GGA-PBEsol run on β-Si3N4(0001) with 6.0 NH2/nm² and 6.0 NH/nm², band of the N-H stretch of hydrogen-bonded NH bonded to two Si (the lower in wavenumber of 2 such; one mode per cell) at the reacting site after the step N-H* + SiHCl3 → N-SiHCl2* + HCl, simulation cell of 1.5 nm² (remark: not checked against measurements; the product may have lower forms; rough, from few k-points) finished: IR band intensity per simulation cell (sum over both field directions parallel to the surface) = 1800 km/mol